monoclinic Na₂Ti₆O₁₃ (sodium titanium oxide) (C2/m) | DFT (r2SCAN) | bulk modulus 129 GPa
orthorhombic Sc-Fe-Hg compound Sc₆Fe₂Hg (Immm) | DFT (r2SCAN) | magnetic moment 0.10 μB per atom
orthorhombic NaTlS₃ (sodium thallium sulfide) (Cmc2₁) | hybrid DFT (HSE06) | calculated least direct gap 1.74 eV
orthorhombic RhGe (rhodium germanide) (Pnma) | anisotropic Eliashberg theory in r²SCAN | superconducting temperature by anisotropic Eliashberg theory in r2SCAN, with any correction for spin-orbit coupling 2.4 K